DFT results

With optB88-vdW, we obtain for the neutral V_Ru defect (8-fold site) in Sc4Ru3Ga (R-3m, #166) (32-site supercell) a mean density of states in a window of roughly ±0.4 eV centred on EF of 0.532 states/eV per atom.

With HSE12s, we obtain for A15 W3Si (Pm-3n) a mean density of states in a window of roughly ±0.4 eV centred on EF of 0.357 states/eV per atom.

Calculations on the (100) face of CrB-type ZrSi (11.2 Å slab) with HSE06 (remark: doubtful: it includes the strain energy of another functional's geometry) yield a surface energy σ of 2.54 J m⁻².

Calculations on a neutral Br interstitial in ReCl2Br2 (Immm) (30-atom cell, from the pure elements) with LDA (remark: doubtful: it includes the strain energy of another functional's geometry) yield a defect formation enthalpy ΔHf of 0.31 eV.

Calculations on PdNiPtSi2 (Pmc21, #26) with PET-OMat-S (machine-learned potential) yield a V/N of 13.6 A^3/atom.

Calculations on Mn2PdNi3 (P2/m, #10) with r2SCAN yield a mean density of states in a window of roughly ±0.4 eV centred on EF of 0.659 states/eV per atom, a spin polarisation of the electronic states near the Fermi level of -27.24 % and a maximum local spin moment of 3.775 Bohr magnetons.

Calculations on Sb substituting for Cu in 2H-CuAlO2 (P63/mmc) (1 in 8) with HSE06 (remark: doubtful) yield a calculated largest eigenvalue gap in the neighborhood of the Fermi level of 1.142 eV, a total magnetic moment per cell of 0.500 Bohr magnetons and a maximum local spin moment of 0.161 Bohr magnetons.

Calculations on a freestanding sheet of WMoS3Se (Pmc21, #26) (1L nanosheet) with HSE06+D3 (remark: doubtful) yield an ionization energy of 6.25 eV.

Calculations on the Mg_In defect in L12 Pt3In (Pm-3m, #221) (1 out of 8) with r2SCAN yield an energy of substitution of -0.72 eV.

With PBEsol, we obtain for ScHfZn2 (Fm-3m, #225) a bulk modulus of 104 GPa.

With HISS, we obtain for Ba5Bi2O2 (C2/m) (remark: doubtful) an orientationally averaged effective hole mass (harmonic average) of 1.280 m_0.

Calculations on the (010) face of Cd3Hg2S2Te3 (Cm, #8) (8.8 Å slab) with PBEsol yield a calculated Eg of 1.12 eV.

With HSEsol, we obtain for the (100) face of Rb2RuCl5Br (I4mm, #107) (10.6 Å slab) an electron affinity of 5.61 eV.

With r2SCAN, we obtain for the Ge_Ga defect (site 2 of 3) in Tb2CoGa8 (P4/mmm, #123) (12.5% Ge doping) (remark: not the ground state) a mean density of states in a window of roughly ±0.4 eV centred on EF of 0.501 states/eV per atom, a spin polarisation of the electronic states near the Fermi level of -31.58 %, a total magnetic moment per cell of 11.81 Bohr magnetons and a maximum local spin moment of 6.023 Bohr magnetons.

With r2SCAN, we obtain for the neutral V_Ca defect in Ca6Ag16N (Im-3m, #229) (46-site supercell) a mean density of states in a window of roughly ±0.4 eV centred on EF of 0.340 states/eV per atom.

With PET-OMat-S+D3(BJ) (machine-learned potential), we obtain for Cu2HfSe3 (P21/m, #11) a ΔHf of -0.67 eV/atom.